Crystal & Symmetry & Case & Functional & Remark & Result \\
\hline
orthorhombic Ga$_6$AsP$_5$ & #21 & -1.6% strain applied along the [010] axis & DFT (r2SCAN) & - & calculated direct band gap 1.668 eV \\
triclinic C$_{48}$H$_{26}$N$_{20}$ & #2 & - & MS-PBEl & doubtful: the gap is so narrow that the bands may be crossed or inverted & calculated direct band gap 0.124 eV \\
monoclinic C$_4$H$_4$I$_2$ZnN$_2$ & #15 & - & DD-r2SCANH+SOC & - & calculated direct band gap 3.593 eV \\
cubic silver orthovanadate & #215 & using the Ag$_3$PO$_4$ cell parameters & DFT (r2SCAN) & - & calculated direct band gap 1.354 eV \\
trigonal ordered Ga$_{0.5}$Sc$_{0.5}$N & #164 & - & hybrid DFT (HSE06) & - & calculated direct band gap 3.116 eV \\
monoclinic Ca$_2$ScAgS$_4$ & #10 & - & WC & - & calculated direct band gap 1.008 eV \\
triclinic C$_8$H$_7$BrO$_2$ & #2 & - & TPSSh & - & calculated direct band gap 3.189 eV \\
Ag2HgSiS3Te & Cm & +1% biaxial strain in the (010) plane & hybrid DFT (HSE06) & - & calculated direct band gap 1.345 eV; total energy per atom referenced to zero strain 1.174 meV per atom; average of the two in-plane principal stresses (tension taken as positive) 0.843 GPa \\
monoclinic Pb$_3$ZrHf$_2$O$_9$ & #8 & - & hybrid DFT (HSE06) & - & calculated direct band gap 4.120 eV \\
trigonal Ba$_3$P$_2$O$_2$Se$_6$ & #164 & - & GW (G₀W₀@PBEsol) & - & calculated direct band gap 2.418 eV \\
rocksaline MgMoN$_2$ & - & +1.5% [11-20]/[0001] shear strain & hybrid DFT (HSE06) & - & calculated direct band gap 2.454 eV; median optical transition energy E$_{med}$ 6.259 eV; total energy per atom referenced to zero strain 1.251 meV per atom; shear stress 2.805 GPa \\
monoclinic MgGe$_2$I$_6$ & #12 & - & SCAN0 & - & calculated direct band gap 3.741 eV \\